{"formula": "KCd2GaO4", "sg": "I-42m, tetragonal", "xc": "DFT (r2SCAN)", "average Bader volume of K [Å3]": 17.0, "average Bader volume of Cd [Å3]": 17.0, "average Bader volume of Ga [Å3]": 8.8, "average Bader volume of O [Å3]": 14.8}
{"formula": "VCoIrAl", "sg": "F-43m, cubic", "xc": "DFT (r2SCAN)", "average Bader volume of V [Å3]": 9.1, "average Bader volume of Co [Å3]": 13.2, "average Bader volume of Ir [Å3]": 24.5, "average Bader volume of Al [Å3]": 5.0}
{"formula": "Ca2BiAlO6", "sg": "P21/c", "xc": "DFT (r2SCAN)", "average Bader volume of Ca [Å3]": 11.3, "average Bader volume of Bi [Å3]": 12.0, "average Bader volume of Al [Å3]": 3.3, "average Bader volume of O [Å3]": 13.2}
{"formula": "U2Cu4As5", "sg": "I4/mmm, tetragonal", "xc": "DFT (r2SCAN)", "average Bader volume of U [Å3]": 20.3, "average Bader volume of Cu [Å3]": 12.8, "average Bader volume of As [Å3]": 21.0}
{"formula": "YScGeO5", "sg": "C2/c, monoclinic", "xc": "DFT (r2SCAN)", "average Bader volume of Y [Å3]": 13.3, "average Bader volume of Sc [Å3]": 8.2, "average Bader volume of Ge [Å3]": 7.8, "average Bader volume of O [Å3]": 14.4}
{"formula": "iron digermanide", "sg": "Fm-3m, cubic", "xc": "DFT (r2SCAN)", "average Bader volume of Fe [Å3]": 12.4, "average Bader volume of Ge [Å3]": 18.0}
{"formula": "molybdenum pentachloride", "sg": "P-1, triclinic", "xc": "r2SCAN+U+rVV10", "average Bader volume of Mo [Å3]": 11.5, "average Bader volume of Cl [Å3]": 27.6}
{"formula": "Ag2Zn", "sg": "P-3m1, trigonal", "xc": "DFT (r2SCAN)", "average Bader volume of Ag [Å3]": 17.4, "average Bader volume of Zn [Å3]": 13.9}
{"formula": "Ba3Pt4Zn2In2", "sg": "P-3m1, trigonal", "xc": "DFT (r2SCAN)", "average Bader volume of Ba [Å3]": 26.9, "average Bader volume of Pt [Å3]": 32.1, "average Bader volume of Zn [Å3]": 19.4, "average Bader volume of In [Å3]": 21.7}
{"formula": "BaAgPdF6", "sg": "P1, triclinic", "xc": "DFT (r2SCAN)", "average Bader volume of Ag [Å3]": 18.7, "average Bader volume of Ba [Å3]": 21.7, "average Bader volume of Pd [Å3]": 12.4, "average Bader volume of F [Å3]": 12.6}
{"formula": "Hf2Ir2Sn", "sg": "P4/mbm, tetragonal", "xc": "DFT (r2SCAN)", "average Bader volume of Hf [Å3]": 12.7, "average Bader volume of Ir [Å3]": 22.7, "average Bader volume of Sn [Å3]": 22.5}
{"formula": "tantalum dioxyfluoride", "sg": "Cc, monoclinic", "xc": "DFT (r2SCAN)", "average Bader volume of Ta [Å3]": 9.2, "average Bader volume of O [Å3]": 16.3, "average Bader volume of F [Å3]": 15.0}
{"formula": "Cs2Ag2NpTe4", "sg": "C2/m", "xc": "r2SCAN+rVV10", "average Bader volume of Cs [Å3]": 38.7, "average Bader volume of Ag [Å3]": 22.2, "average Bader volume of Np [Å3]": 22.4, "average Bader volume of Te [Å3]": 42.5}
{"formula": "Sr2Pt4As2P", "sg": "I-4m2, tetragonal", "xc": "DFT (r2SCAN)", "average Bader volume of Sr [Å3]": 17.0, "average Bader volume of Pt [Å3]": 23.2, "average Bader volume of As [Å3]": 18.1, "average Bader volume of P [Å3]": 16.2}
{"formula": "CaScOsO6", "sg": "P-31c, trigonal", "xc": "DFT (r2SCAN)", "average Bader volume of Ca [Å3]": 12.3, "average Bader volume of Sc [Å3]": 8.4, "average Bader volume of Os [Å3]": 9.4, "average Bader volume of O [Å3]": 14.6}
{"formula": "V2CoRh3", "sg": "Cmmm, orthorhombic", "xc": "DFT (r2SCAN)", "average Bader volume of V [Å3]": 9.4, "average Bader volume of Co [Å3]": 11.2, "average Bader volume of Rh [Å3]": 16.2}
{"formula": "Li2Sc2ZrSe6", "sg": "C2/m, monoclinic", "xc": "DFT (r2SCAN)", "average Bader volume of Li [Å3]": 4.0, "average Bader volume of Sc [Å3]": 10.7, "average Bader volume of Zr [Å3]": 13.3, "average Bader volume of Se [Å3]": 34.2}
{"formula": "MnRhSe2", "sg": "Pmm2, orthorhombic", "xc": "r2SCAN+rVV10", "average Bader volume of Mn [Å3]": 11.7, "average Bader volume of Rh [Å3]": 18.7, "average Bader volume of Se [Å3]": 25.9}
{"formula": "Co5AlO8", "sg": "R-3m, rhombohedral", "xc": "r2SCAN+U", "average Bader volume of Co [Å3]": 8.6, "average Bader volume of Al [Å3]": 3.1, "average Bader volume of O [Å3]": 10.8}
{"formula": "(C6H8N2)(C6Br2F4)", "sg": "P-1, triclinic", "xc": "r2SCAN+rVV10", "average Bader volume of C [Å3]": 9.1, "average Bader volume of H [Å3]": 6.6, "average Bader volume of N [Å3]": 14.9, "average Bader volume of Br [Å3]": 33.5, "average Bader volume of F [Å3]": 15.2}
{"formula": "Ba2Nd2Co4O11", "sg": "P2/m, monoclinic", "xc": "r2SCAN+U", "average Bader volume of Ba [Å3]": 21.2, "average Bader volume of Nd [Å3]": 15.5, "average Bader volume of Co [Å3]": 8.2, "average Bader volume of O [Å3]": 11.9}
{"formula": "BiGaO3", "sg": "Pmc21, orthorhombic", "xc": "DFT (r2SCAN)", "average Bader volume of Bi [Å3]": 18.4, "average Bader volume of Ga [Å3]": 7.8, "average Bader volume of O [Å3]": 12.7}
{"formula": "U3ZrC4", "sg": "P2/c, monoclinic", "xc": "DFT (r2SCAN)", "average Bader volume of U [Å3]": 17.5, "average Bader volume of Zr [Å3]": 12.4, "average Bader volume of C [Å3]": 13.6}
{"formula": "AuSn", "sg": "P21/m, monoclinic", "xc": "DFT (r2SCAN)", "average Bader volume of Au [Å3]": 23.7, "average Bader volume of Sn [Å3]": 20.5}